* CaCuN (P42/mmc), Co incorporated on the Cu sublattice (CoCu), at the defect's most favorable μ limit: r2SCAN with HSE06 band edges (remark: further charges may be stable) formation energy with Fermi level at valence band top (charge +2) -0.05 eV, formation energy with Fermi level at valence band top (charge +1) -0.50 eV, formation energy with Fermi level at valence band top (charge 0) 0.05 eV, formation energy with Fermi level at valence band top (charge -1) 2.11 eV
* YRhGe (Pnma), (100) face, 2 Y termination above Rh and, on the other side, Rh termination above Ge: DFT (r2SCAN) mean surface energy 1.63 J/m², mean tensile surface stress averaged over directions 1.9 N/m